amorphous InGaZnO4, Ga atom (bonded to 4 O; 3.31 Å from the defect) at an O vacancy (charge +2; the missing O was bonded to 1 In, 1 Ga and 1 Zn; nearest metals Zn at 2.0 Å, Ga at 2.3 Å, In at 2.5 Å, Ga at 3.1 Å and Ga at 3.3 Å); LAK on r2SCAN geometries (remark: such values missed their lab check; a learned potential made the glass); quadrupole coupling C_Q of ⁷¹Ga -13.6 MHz